- Al₃GaN₄ [No. 6], Co-for-Ga substitution: r2SCAN, against HSE06's band edges donor level below the CBM 3.80 eV, acceptor level above the VBM 2.38 eV, deepest defect level measured from the nearest band edge 2.38 eV
- Ni₃S₃Tl [No. 176]: DFT-r2SCAN mass per unit volume 6.09 g/cc, energy relative to the most stable decomposition products 26 meV per atom, E_coh per atom 3.98 eV atom⁻¹, electronic density of states at the Fermi level N(E_F) 0.11 per eV per atom